Calculated properties

PET-OMAD-S (machine-learned potential) gives zirconium disilicide (space group Fddd, #70) (+1.5% (001) biaxial strain) a total energy per atom referenced to zero strain of 5.190 meV/atom and a mean biaxial stress (tension positive) of 3.340 GPa.
LDA+SOC predicts that Ga₂PAs (space group Pmn2₁, #31) (-2% (001) biaxial strain) has a hole eff. mass (directional harmonic avg.) of 0.136 m_e.
DFT (r2SCAN) gives Ge₄Si (space group I4̄m2, #119) an E_f of 0.01 eV atom⁻¹.
LAK predicts that InSc₄YN₆ (space group Cm, #8) has a hole eff. mass (directional harmonic avg.) of 0.434 m_e.
optB88-vdW predicts that Sn₄AgAuNi₄ (space group Pm, #6) has an E_f of -0.03 eV atom⁻¹.
DFT-PBE gives a two-dimensional crystal of ScSbSe₂Te (both in-plane lattice constants changed by +0.5%) (remark: without LO-TO splitting) a maximum zone-center phonon frequency (no LO-TO splitting) of 248 cm-1.
DFT-PBEsol predicts that cubic perovskite lead metagermanate has a length of lattice vector a of 3.841 Å, a mass per unit volume of 9.605 g/cm^3, an average distance from each atom to its closest neighbor of 2.080 Å, a minimum distance from Ge to its nearest neighbors of 1.921 Å and a d_max from Ge to its first coordination shell of 1.921 Å. Experimentally, PbGeO3 (phase not stated) has a density of 6.54 g/cm³ (single crystal).
PET-OMat-S (machine-learned potential) predicts that MnCoSSe (space group R3m, #160) (remark: doubtful) has a second-order elastic constant C44 of 34.74 GPa, a highest Gamma-point phonon wavenumber of the calculated cell of 272.0 cm-1, a Hill-averaged Poisson ratio of 0.320, a polycrystalline longitudinal elastic wave velocity v_l of 4.900 km/s, a transverse sound velocity v_t of the polycrystalline aggregate of 2.521 km/s and a Debye temperature from elastic wave velocities of 334.7 K.